HSE06 predicts that interstitial O near SiO2-covered polar faces of Al0.25Ga0.75N (0.4 Å into the amorphous SiO2 from interface 2, the N face, (000-1), of Al0.25Ga0.75N against SiO2, bonded to 1 N + 1 Si at charge +1, bonded to 1 Al + 1 Ga + 1 Si at charge -2) (remark: one site in one model; includes a wider rearrangement of the stack; this method missed its lab check) has an effective Hubbard correlation energy U of the defect at charge 0 of 2.81 eV.
r2SCAN gives N on O's site near the interface of amorphous HfO2 on amorphous InGa3Zn2O8 (1.5 Å into the amorphous InGa3Zn2O8 from interface 1, at a site bonded to 2 Ga + 1 Hf) (remark: one site in one model; a nearby site is lower; a lower state of another sort isn't counted; includes a wider rearrangement of the stack; not converged with the cell's size; an unsure charge correction; the same calculation in HSE06 missed its lab check) an effective Hubbard correlation energy U of the defect at charge +2 of -0.56 eV.
HISS predicts that V_O near the HfSiO4/Si(001) interface (7.1 Å into the amorphous HfSiO4 film, measured from interface 1 (top (001) surface of Si in contact with HfSiO4), mixed-coordination site (2 Hf, 1 Si)) (remark: one site in one model; a nearby site is lower; a lower state of another sort isn't counted; not converged with the cell's size; a lower structure may be missing; the same calculation in HSE06 missed its lab check) has an effective Hubbard correlation energy U of the defect at charge +1 of -1.73 eV.
HSE06 predicts that oxygen interstitial (O_i) in low-density amorphous InGaZnO4, density 5.53 g/cc (at a site where it rests at charge 0 as a peroxide ion, with O bonded to Zn at 2.00 Å, In at 2.16 Å, and O bonded to Zn at 2.06 Å, Zn at 2.11 Å, In at 2.28 Å) (remark: a learned potential made the glass; not checked against measurements, and a related check on crystals missed; a single hole may be bound too weakly; one site in one model; includes a lasting rearrangement of the glass) has an effective two-electron correlation energy (U_eff) of -0.84 eV.
TASK gives a phosphorus vacancy near the interface of HfO2 with the In-terminated (001) surface of InP (2.0 Å into the InP from interface 2, the lower cation-terminated (001) face of InP against HfO2, at a site bonded to 4 In) (remark: one site in one model; the same calculation in HSE06 missed its lab check) an effective Hubbard correlation energy U of the defect at charge +2 of -0.46 eV.
r2SCAN predicts that an interstitial H atom near the interface of a SiO2 layer on Ge(001) (z = 0.4 Å into a-SiO2 (z = 0 at interface 2), nearest bonded atoms 1 O at q = +1 and 1 O at q = -1) (remark: one site in one model; includes a wider rearrangement of the stack; its rebonding leaves an atom further out short of a bond; the H stays a proton, with its electrons on the stack's own atoms; its depth differs with its charge; the same calculation in HSE06 missed its lab check) has an effective Hubbard correlation energy U of the defect at charge 0 of -0.79 eV.
TASK predicts that V_As near the interface of coherently strained In0.5Al0.5As on In0.5Ga0.5As(001) (In0.5Al0.5As side of interface 1, d = 5.1 Å, NN = 2 Al + 2 In) (remark: one site in one model; the defect moves or rebonds away from this site; includes a wider rearrangement of the stack; not converged with the cell's size; the same calculation in HSE06 missed its lab check) has an effective Hubbard correlation energy U of the defect at charge -2 of -0.31 eV.
r2SCAN predicts that interstitial O near SiO2 on the (0001) and (000-1) faces of 4H-SiC (d = 7.2 Å into 4H-SiC, interface 1, 4H-SiC (0001) (Si face)/SiO2, q = +2: bonded to 1 C + 2 Si, q = -2: bonded to 4 Si) (remark: one site in one model; the same calculation in HSE06 missed its lab check) has an effective Hubbard correlation energy U of the defect at charge -1 of -2.90 eV.